Simulation summary

isolated H2S molecule on unsupported graphene perforated by a one-ring, six-atom pore, bound by physisorption / rev-vdW-DF2 on r2SCAN+rVV10 geometries (remark: the molecule can also react with the sheet) / size of the largest atomic moment that opposes the main one (in its PAW sphere): 0.51 μB / size of the largest atomic moment (in its PAW sphere): 0.51 μB